Simulation summary

We ran GGA-PBEsol on the band of the torsion of CH3 bonded to Si (2 modes per cell) at the reacting site after the step O-H* + SiMe3(NMe2) → O-SiMe3* + HNMe2 on 4H-SiC(0001) surface with each topmost Si atom terminated by one OH group (cell covering 1.0 square nanometres) (remark: an idealized termination; the product may have lower forms; less sure, as it couples to atoms that were held) and found that its harmonic wavenumber (intensity-weighted mean) is 273 cm-1. We ran RPBE at r2SCAN's lattice on S on O's site next to interstitial H in monoclinic HfO2 [P21/c] (charge -1, at a 3-fold site of O, C1 symmetry, local vibrational mode: the highest of 3) and found that its harmonic wavenumber is 1628 cm-1. We ran rev-vdW-DF2 on the band of the Si-O stretch of OH bonded to Si (2 modes per cell) at the reacting site before the step O-H* + HfCl4 → O-HfCl3* + HCl on 2×1-reconstructed (100) face of silicon with each row consisting of identically oriented OH–Si–Si–H dimers (cell covering 1.2 square nanometres) and found that its harmonic wavenumber (intensity-weighted mean) is 783 cm-1. We ran PBEsol at r2SCAN's lattice on Ge on Si's site next to interstitial H in β-Si3N4 [P63/m] (charge +1, C1 symmetry, local vibrational mode: the highest of 4, mainly a stretch of N-H) (remark: rough, as the stretch pulls hard on its neighbours) and found that its harmonic wavenumber is 2181 cm-1. When the As_{Si}–B_{Si} pair in α-quartz SiO2 [P3221] (charge 0, C1 symmetry, local vibrational mode: the 3rd highest of 3, in a phonon gap) is calculated with PBEsol at r2SCAN's lattice (remark: its lab check passed, but had no case like this; the structure may be metastable in r2SCAN), the harmonic wavenumber is 919 cm-1. When the band of the Al-N stretch of NH2 bonded to Al (mixed with the motion of the slab's own bonds; one mode per cell) at the reacting site after the step N-H* + Hf(NMe2)4 → N-Hf(NMe2)3* + HNMe2 on AlN(10-10), with one NH2 on each top Al and one H on each top N (0.9 nm² cell) is calculated with r2SCAN+rVV10 (remark: noisy force constants; the product may have lower forms), the harmonic wavenumber is 723 cm-1 and the harmonic wavenumber with D in place of H is 707 cm-1. When the C_{Al}–C_{O} pair in α-Al2O3 [R-3c] (charge -3, C1 symmetry, local vibrational mode: the only one, mainly a stretch of C-C) is calculated with PBEsol at r2SCAN's lattice (remark: its lab check passed, but had no case like this), the harmonic wavenumber is 1856 cm-1.